Task: estimate the LAK on r2SCAN geometries result for an O atom (bonded to 2 Ga and 1 Zn; 3.07 Å from the defect) at an O vacancy (charge +2; the missing O was bonded to 2 In and 1 Ga; nearest metals In at 2.1 Å, In at 2.3 Å, Ga at 2.7 Å, Ga at 3.3 Å and Ga at 3.9 Å) in underdense amorphous InGaZnO₄ of density 4.75 g/cm³ (remark: such values missed their lab check; a learned potential made the glass).
Answer: quadrupole coupling C_Q of ¹⁷O 4.30 MHz